Calculations on a N-for-O substitution in glassy InGaZnO4 with HSE06 (remark: this method failed its lab check; a learned potential made the glass) yield a σ[ε(+1/0)] over sites, level referenced to the VBM of 0.42 eV, a σ[ε(0/-1)] over sites, level referenced to the VBM of 0.37 eV and a σ[ε(+1/-1)] over sites, level referenced to the VBM of 0.31 eV.
With HSE06, we obtain for Hf at the Al position in a-Al28.57Mg14.29O57.14 (remark: this method failed its lab check; a learned potential made the glass) a σ[ε(+1/0)] over sites, level referenced to the VBM of 0.37 eV, a σ[ε(0/-1)] over sites, level referenced to the VBM of 0.37 eV and a σ[ε(+1/-1)] over sites, level referenced to the VBM of 0.19 eV.
With HSE06, we obtain for interstitial N in a-La18.18O63.64Si18.18 (remark: this method failed its lab check; a learned potential made the glass) a σ[ε(+1/0)] over sites, level referenced to the VBM of 0.46 eV, a σ[ε(0/-1)] over sites, level referenced to the VBM of 0.47 eV, a σ[ε(-1/-2)] over sites, level referenced to the VBM of 0.58 eV, a σ[ε(-2/-3)] over sites, level referenced to the VBM of 0.59 eV, a σ[ε(+1/-1)] over sites, level referenced to the VBM of 0.33 eV and a σ[ε(0/-2)] over sites, level referenced to the VBM of 0.32 eV.
Calculations on Bi on Nb's site in amorphous Nb2O5 with HSE06 (remark: this method failed its lab check; a learned potential made the glass) yield a σ[ε(+1/0)] over sites, level referenced to the VBM of 0.54 eV, a σ[ε(-1/-2)] over sites, level referenced to the VBM of 0.22 eV, a σ[ε(0/-2)] over sites, level referenced to the VBM of 0.29 eV and a σ[ε(+1/-2)] over sites, level referenced to the VBM of 0.24 eV.